Simulation summary

tetragonal Nb-V-Mo compound Nb6VMo [I4/mmm] was studied in r2SCAN, where its absorption of a small sphere in water (400 to 700 nm) equals 12 μm²/μm³ and its absorption of a small sphere in water (700 to 1350 nm) equals 4.1 μm²/μm³.
Within r2SCAN+U+rVV10, CsHgMoCl6 [P312] is found to have a largest spin moment within a sphere of 2.15 μB.
Within r2SCAN, monoclinic Ga4O3(BO3)2 [C2/m] is found to have a hole mass (along b) of 4.9 m_e and a hole mass (at 2° from the normal to the ab plane) of 7.1 m_e.
orthorhombic magnesium tin antimonide (MgSn2Sb2) [Cmc21] was studied in r2SCAN+rVV10, where its absorption of a small sphere in water (400 to 700 nm) equals 8.5 μm²/μm³ and its absorption of a small sphere in water (700 to 1350 nm) equals 2.7 μm²/μm³.